Calculated properties

compound & symmetry & system & method & relative energy vs. the Cmc21 ordering with 56% heteroatomic pairs [meV/atom] \\
\hline
MgZn2O3 & No. 36 & 44% unlike-species pairs, Cmc21 ordering & PBEsol & 1.363 \\